DFT results

## RuWHf₄ in P4/mmm
r²SCAN results
formation energy: -0.17 eV per atom

## Re₂S₂TeSe in Imm2, periodic 1/1 multilayer
HSE06 results
remark: doubtful: it includes the strain energy of another functional's geometry
formation energy: -0.49 eV per atom

## GaAlZnV in Pmm2, periodic 2/2 multilayer
vdW-DF results
remark: doubtful: it includes the strain energy of another functional's geometry
formation energy: -0.06 eV per atom

## CdTiAl2 in P4/mmm
RPA@r²SCAN results
formation energy: -0.23 eV per atom

## A15 Mo3Sn in Pm-3n
PET-MAD-S 1.6 (machine-learned potential) results
formation energy: 0.04 eV per atom

## Ir₂LiSi in Fm3̄m
r²SCAN results
formation energy: -0.74 eV per atom

## CoPdMnNi in R-3m, 4 + 4 superlattice
GGA-PBEsol results
formation energy: 0.12 eV per atom

## Nb₂GaScO₈ in P2, periodic 1/1 multilayer
GGA-PBEsol results
formation energy: -2.81 eV per atom